When Ni3OF5 [P1] is calculated with r2SCAN+U, the largest sphere-integrated spin magnetic moment is 1.82 μB. When Zn3Fe2O7 [Cmc2_1] is calculated with r2SCAN+U, the largest sphere-integrated spin magnetic moment is 3.34 μB and the energy of the most stable non-altermagnetic spin configuration with respect to the most stable altermagnetic one is -17 meV per magnetic atom. We ran r²SCAN on Sr2CuUS5 [Cmc2_1] and found that its largest sphere-integrated spin magnetic moment is 1.24 μB and its energy of the most stable non-altermagnetic spin configuration with respect to the most stable altermagnetic one is -2.2 meV per magnetic atom. When Zr4Co2AsP [Pm] is calculated with r²SCAN, the largest sphere-integrated spin magnetic moment is 1.13 μB. We ran r²SCAN on LaVSi3 [P6_3/mmc] and found that its largest sphere-integrated spin magnetic moment is 1.27 μB, its average spin splitting within 1 eV below the valence band maximum is 0.039 eV, its mean spin-splitting energy over the first 1 eV of the unoccupied bands is 0.049 eV, its maximum current spin polarization is 0.0 % and its energy of the most stable non-altermagnetic spin configuration with respect to the most stable altermagnetic one is 31 meV per magnetic atom. When K2AcNpTe4 [P2/m] is calculated with r2SCAN+rVV10, the largest sphere-integrated spin magnetic moment is 3.87 μB. When Ti3VZn2 [P4/mmm] is calculated with r²SCAN, the largest sphere-integrated spin magnetic moment is 1.91 μB. We ran r2SCAN+U on Sr3CoNb2O9 [C2/m] and found that its largest sphere-integrated spin magnetic moment is 2.61 μB. When SrRh [Pnma] is calculated with r²SCAN, the largest sphere-integrated spin magnetic moment is 0.28 μB and the energy of the most stable non-altermagnetic spin configuration with respect to the most stable altermagnetic one is -2.6 meV per magnetic atom. When FeRh2Se4 [Cm] is calculated with r²SCAN, the largest sphere-integrated spin magnetic moment is 3.07 μB. We ran r2SCAN+rVV10 on K2TcI6 [P2_1/c] and found that its largest sphere-integrated spin magnetic moment is 2.36 μB, its average spin splitting within 1 eV below the valence band maximum is 0.015 eV, its mean spin-splitting energy over the first 1 eV of the unoccupied bands is 0.006 eV and its energy of the most stable non-altermagnetic spin configuration with respect to the most stable altermagnetic one is 0.7 meV per magnetic atom. When Rb2CaCuF6 [P4/mmm] is calculated with r2SCAN+U, the largest sphere-integrated spin magnetic moment is 0.83 μB.